DFT results

formula  case  theory  remark  result
a 4-atom In cluster on α-cristobalite SiO2(101) with 4.9 single silanols per nm²  lowest form found, unreacted with the surface  DFT-PBEsol  the same calculation in r2SCAN+rVV10 missed its lab check; may include a change of the surface itself; a larger cell may hold a lower, longer shape; the flat form isn't level  energy to detach one atom as an isolated adatom 1.69 eV
cluster of 3 Cu atoms on the clean Ti termination of TiN(111)  lowest form found, unreacted with the surface  RPBE  the same calculation in r2SCAN+rVV10 missed its lab check; the program warned about an electronic state; the slab's magnetism may be an artefact  energy to detach one atom as an isolated adatom 0.23 eV
Cu_5 cluster on the clean GaAs(110) surface  lowest form found, unreacted with the surface  rev-vdW-DF2  the same calculation in r2SCAN+rVV10 missed its lab check; an atom lies within the surface; may include a change of the surface itself; rests on an intact structure that is metastable against reacting with the surface  energy to detach one atom as an isolated adatom 0.74 eV
Ag_6 cluster on the clean ZrN(100) surface  lowest form found, unreacted with the surface  RPBE  the same calculation in r2SCAN+rVV10 missed its lab check; a larger cell may hold a lower, longer shape; the program warned about an electronic state; a cluster changed between flat and heaped in this method  energy to detach one atom as an isolated adatom 0.34 eV
3-atom Cu cluster on the bare, p(2×2)-reconstructed Si(100) surface with buckled dimers  lowest form found, unreacted with the surface  rev-vdW-DF2  the same calculation in r2SCAN+rVV10 missed its lab check; may include a change of the surface itself; an atom lies within the surface  energy to detach one atom as an isolated adatom 0.47 eV
6-atom Cu nucleus on a Ti(0001) substrate  lowest form found, unreacted with the surface  r2SCAN+rVV10  this method missed its lab check; a larger cell may hold a lower, longer shape; the slab's magnetism may be an artefact  energy to detach one atom as an isolated adatom 0.64 eV
Rh cluster with 5 atoms on θ-TaN(0001), the next N sites being fully occupied by NH  lowest form found, unreacted with the surface  DFT-PBEsol  the same calculation in r2SCAN+rVV10 missed its lab check; rests on an intact structure that is metastable against reacting with the surface; an idealized termination  energy to detach one atom as an isolated adatom 2.41 eV; energy to split into adsorbed clusters of 3 and 2 atoms 3.77 eV
a 3-atom Ta cluster on Al(111)  lowest form found, unreacted with the surface  DFT-PBEsol  the same calculation in r2SCAN+rVV10 missed its lab check; includes a reaction with the surface  energy to detach one atom as an isolated adatom 2.69 eV